Computed values

- orthorhombic SnGe [Imm2], -2% uniaxial strain along [010]: GFN1-xTB (tight binding) energy relative to the unstrained cell 2.050 meV/atom, uniaxial stress, positive in tension -1.153 GPa
- Sn3N4 [I-43d]: DFT (LDA) (remark: doubtful: it includes the strain energy of another functional's geometry) formation energy 0.06 eV/atom